Simulation summary

Si0.5Ge0.5(100)-(2×1), with one Cl on each dimer atom, reaction BCl3 → BCl2* + Cl* (with further changes of bonds, opening one of the surface's Si-Ge bonds), 1.22 nm² cell, gas at 10 Pa by transition-state theory on optB88-vdW//r²SCAN+rVV10 (remark: r2SCAN+rVV10 missed its lab check on sticking probabilities; one random arrangement of the alloy; other bonds change too; the product can fall back, so it assumes a further step that takes 1 s) → log10 of the net rate per site in s⁻¹, ignoring competing reactions (150 °C) -22.4, log10 of the net rate per site in s⁻¹, ignoring competing reactions (250 °C) -20.7, log10 of the net rate per site in s⁻¹, ignoring competing reactions (350 °C) -19.4, log10 of the net rate per site in s⁻¹, ignoring competing reactions (450 °C) -18.5
bare ruthenium(0001), reaction RuO4 → RuO3* + O* at a full inhibitor layer of benzotriazole (bound by benzotriazole → C6H5N3*; 1.9 per nm²), 1.57 nm² cell, gas at 10 Pa by transition-state theory on rev-vdW-DF2//r²SCAN+rVV10 (remark: not checked against measurements; from a constrained structure, not a true saddle; its electronic state is in doubt; with estimated vibrations) → log10 of the net rate per site in s⁻¹, ignoring competing reactions (150 °C) 4.3, log10 of the net rate per site in s⁻¹, ignoring competing reactions (250 °C) 4.3, log10 of the net rate per site in s⁻¹, ignoring competing reactions (350 °C) 4.2
bare tungsten(110), reaction AlMe3 → C3H8Al* + H* (by C-H scission; AlMe3 = trimethylaluminium) at a full inhibitor layer of bis(dimethylamino)dimethylsilane (bound by SiMe2(NMe2)2 → SiC4H12N* + C2H6N*; 1.3 per nm²), 1.48 nm² cell, gas at 10 Pa by transition-state theory on optB88-vdW//r²SCAN+rVV10 (remark: not checked against measurements; a higher saddle may lie on the way; assumes that the H is carried off; from a constrained structure, not a true saddle; the top may be a constrained point on the way into the layer; with estimated vibrations) → log10 of the net rate per site in s⁻¹, ignoring competing reactions (150 °C) -8.1, log10 of the net rate per site in s⁻¹, ignoring competing reactions (250 °C) -6.9, log10 of the net rate per site in s⁻¹, ignoring competing reactions (350 °C) -6.1
amorphous SiO2 with 4.1 OH/nm², reaction O-H* + RuO4 → O-RuO3(OH)* at a full inhibitor layer of 1,2,4-triazole (bound by triazole + OH* → C2H2N3* + H2O; 3.4 per nm²), less one molecule per cell,, 1.45 nm² cell, gas at 10 Pa by transition-state theory on HSE06-D3(BJ)//r²SCAN+rVV10 (remark: not checked against measurements; its electronic state is in doubt; one patch of a glass that a learned potential made; the product can fall back, so it assumes a further step that takes 1 s; the slab has a lower form; with estimated vibrations) → log10 of the net rate per site in s⁻¹, ignoring competing reactions (150 °C) -23.2, log10 of the net rate per site in s⁻¹, ignoring competing reactions (250 °C) -21.1, log10 of the net rate per site in s⁻¹, ignoring competing reactions (350 °C) -19.6
amorphous Al2O3 with 7.2 OH/nm², reaction O-H* + MoO2Cl2 → O-MoO2Cl* + HCl at a full inhibitor layer of butyltrihydroxysilane (bound by Si(nBu)(OH)3 + OH* → SiC4H11O3* + H2O; 3.6 per nm²), less one molecule per cell,, 1.11 nm² cell, gas at 10 Pa by transition-state theory on r²SCAN+rVV10 (remark: not checked against measurements; an unconfirmed saddle; one patch of a glass that a learned potential made; the separated products may be too high; the slab has a lower form; with estimated vibrations) → log10 of the net rate per site in s⁻¹, ignoring competing reactions (250 °C) 4.2, log10 of the net rate per site in s⁻¹, ignoring competing reactions (400 °C) 4.1, log10 of the net rate per site in s⁻¹, ignoring competing reactions (550 °C) 3.9
amorphous HfO2 with 6.7 OH per nm², reaction Hf(NMe2)4 → HfC8H24N4(H)* (in which the surface's O-H bond parts, with what it took from the surface in brackets; Hf(NMe2)4 = tetrakis(dimethylamido)hafnium) at a full inhibitor layer of 3-hexyne (bound by hexyne + H* → C6H11*; 2.5 per nm²), less one molecule per cell,, 1.19 nm² cell, gas at 10 Pa by transition-state theory on r²SCAN+rVV10 (remark: not checked against measurements; an unconfirmed saddle; one patch of a glass that a learned potential made; the product can fall back, so it assumes a further step that takes 1 s; with estimated vibrations) → log10 of the net rate per site in s⁻¹, ignoring competing reactions (150 °C) -2.7, log10 of the net rate per site in s⁻¹, ignoring competing reactions (250 °C) -6.2, log10 of the net rate per site in s⁻¹, ignoring competing reactions (350 °C) -8.5
(0001) surface of β-Si3N4 with 6.0 OH and 6.0 NH groups per square nanometre, reaction O-H* + Ru(chd)(CO)3 → O-Ru(CO)3(chd·H)* (Ru(chd)(CO)3 = tricarbonyl(1,3-cyclohexadiene)ruthenium), 1.50 nm² cell, gas at 10 Pa by transition-state theory on rev-vdW-DF2//r²SCAN+rVV10 (remark: this method missed its lab check on sticking probabilities; a lower path may exist; the product can fall back, so it assumes a further step that takes 1 s; the slab has a lower form; with estimated vibrations) → log10 of the net rate per site in s⁻¹, ignoring competing reactions (150 °C) -15.4, log10 of the net rate per site in s⁻¹, ignoring competing reactions (250 °C) -15.1, log10 of the net rate per site in s⁻¹, ignoring competing reactions (350 °C) -14.9, log10 of the net rate per site in s⁻¹, ignoring competing reactions (450 °C) -14.8
bare Mo(110), reaction MoCl5 → MoCl4* + Cl* at a full inhibitor layer of acetic acid (bound by AcOH → C2H3O* + O* + ½ H2; 3.9 per nm²), less one molecule per cell,, 1.54 nm² cell, gas at 10 Pa by transition-state theory on optB88-vdW//r²SCAN+rVV10 (remark: not checked against measurements; an upper limit; its electronic state is in doubt; the inhibitors move aside, over an unknown barrier; with estimated vibrations) → log10 of the net rate per site in s⁻¹, ignoring competing reactions (250 °C) 4.1, log10 of the net rate per site in s⁻¹, ignoring competing reactions (400 °C) 4.1, log10 of the net rate per site in s⁻¹, ignoring competing reactions (550 °C) 4.0
clean (100)-oriented TiN surface, reaction Mo(NtBu)2(NMe2)2 → Mo(NtBu)2(NMe2)* + NMe2* (Mo(NtBu)2(NMe2)2 = bis(tert-butylimido)bis(dimethylamido)molybdenum) at a full inhibitor layer of acetylacetone (enol) (bound by Hacac → C5H7O2* + ½ H2; 3.4 per nm²), 1.78 nm² cell, gas at 10 Pa by transition-state theory on rev-vdW-DF2//r²SCAN+rVV10 (remark: not checked against measurements; from a constrained structure, not a true saddle; its electronic state is in doubt; the final products' energy is unknown; with estimated vibrations) → log10 of the net rate per site in s⁻¹, ignoring competing reactions (150 °C) -51.5, log10 of the net rate per site in s⁻¹, ignoring competing reactions (250 °C) -43.0, log10 of the net rate per site in s⁻¹, ignoring competing reactions (350 °C) -37.3
amorphous Ta2O5 with 4.7 OH per nm², reaction Hf(NO3)4 → Hf(NO3)3* + NO3* (with one of the surface's OH pulled off it and onto the Hf), 1.27 nm² cell, gas at 10 Pa by transition-state theory on HSE06-D3(BJ)//r²SCAN+rVV10 (remark: r2SCAN+rVV10 missed its lab check on sticking probabilities; one patch of a glass that a learned potential made; the product can fall back, so it assumes a further step that takes 1 s; the slab has a lower form; with estimated vibrations) → log10 of the net rate per site in s⁻¹, ignoring competing reactions (150 °C) -5.9, log10 of the net rate per site in s⁻¹, ignoring competing reactions (250 °C) -4.7, log10 of the net rate per site in s⁻¹, ignoring competing reactions (350 °C) -3.9, log10 of the net rate per site in s⁻¹, ignoring competing reactions (450 °C) -3.6
bare copper(111), reaction Hf(NEtMe)4 → Hf(NEtMe)3* + NEtMe* (Hf(NEtMe)4 = tetrakis(ethylmethylamido)hafnium) at a full inhibitor layer of butylphosphonic acid (bound by BuPO3H2 → PC4H10O3* + ½ H2; 5.4 per nm²), 1.48 nm² cell, gas at 10 Pa by transition-state theory on optB88-vdW//r²SCAN+rVV10 (remark: not checked against measurements; a surface atom is drawn up, over an unknown barrier; from a constrained structure, not a true saddle; its electronic state is in doubt; the final products' energy is unknown; with estimated vibrations) → log10 of the net rate per site in s⁻¹, ignoring competing reactions (150 °C) -38.4, log10 of the net rate per site in s⁻¹, ignoring competing reactions (250 °C) -32.2, log10 of the net rate per site in s⁻¹, ignoring competing reactions (350 °C) -27.9
Si(110) surface with each topmost Si atom capped by one hydrogen atom, reaction Si-H* + BuSH → Si-SBu* + H2 (BuSH = butanethiol), 1.25 nm² cell, gas at 10 Pa by transition-state theory on rev-vdW-DF2//r²SCAN+rVV10 (remark: this method missed its lab check on sticking probabilities; with estimated vibrations) → log10 of the net rate per site in s⁻¹, ignoring competing reactions (150 °C) -16.0, log10 of the net rate per site in s⁻¹, ignoring competing reactions (250 °C) -13.0, log10 of the net rate per site in s⁻¹, ignoring competing reactions (350 °C) -11.0, log10 of the net rate per site in s⁻¹, ignoring competing reactions (450 °C) -9.5
OH-covered Cu2O(100) (5.6 bridging OH per nm²), a model for native Cu oxide, reaction [C2H3O2]* + Ru(tmm)(CO)3 → [C2H3O2]Ru(tmm)(CO)2* + CO (Ru(tmm)(CO)3 = tricarbonyl(trimethylenemethane)ruthenium) at a full inhibitor layer of acetic acid (bound by AcOH + OH* → C2H3O2* + H2O; 5.6 per nm²), 1.43 nm² cell, gas at 10 Pa by transition-state theory on optB88-vdW//r²SCAN+rVV10 (remark: not checked against measurements; an unconfirmed saddle; the separated products may be too high; with estimated vibrations) → log10 of the net rate per site in s⁻¹, ignoring competing reactions (150 °C) -17.0, log10 of the net rate per site in s⁻¹, ignoring competing reactions (250 °C) -14.0, log10 of the net rate per site in s⁻¹, ignoring competing reactions (350 °C) -11.9